Simulation summary

- wurtzite GaN (P63mc), H-As pair (H_i–As_N), charge +1, Cs symmetry, local vibrational mode: the highest of 4, mainly a stretch of N-H: RPBE at r2SCAN's lattice ω_harm (72-site cell, 1 k-point) 2913 cm-1
- zirconium molybdenum phosphide ZrMoP (P-62m), r2SCAN-optimized geometry: hybrid DFT (HSE06) G/A (ballistic) across (0001) 0.366 ×10¹⁵ S/m², G/A (ballistic) across (10-10) 0.215 ×10¹⁵ S/m², G/A (ballistic) across (11-20) 0.217 ×10¹⁵ S/m², G/A (ballistic) across (10-11) 0.339 ×10¹⁵ S/m²
- clean Mo(110) surface, reaction MoCl5 → MoCl4* + Cl* at a full inhibitor layer of butanoic acid (bound by nPrCOOH → C4H7O* + O* + ½ H2; 3.9 per nm²), less one molecule per cell,, 10 Pa gas pressure, 1.54 nm² cell: transition-state theory on r2SCAN+rVV10 (remark: not checked against measurements; other bonds change too; with estimated vibrations) log kb (base 10, backward reaction, s⁻¹) at 400 °C 8.8, log10 of the reaction probability per surface collision at 400 °C 0.0
- rutile TiO2, (100) film strained 50% of the way to the lattice of MoO2, space group Pnnm, the ideal rutile cell's axes, single domain at 0 K and fixed strain: r2SCAN+rVV10 with PBEsol's Born charges and ε∞ (remark: this method missed its lab check; undoped rutile TiO2 comes out much too soft) average static dielectric constant 221, static out-of-plane permittivity 167, static relative permittivity along the a axis 167, static relative permittivity along the b axis 264, static permittivity εc 232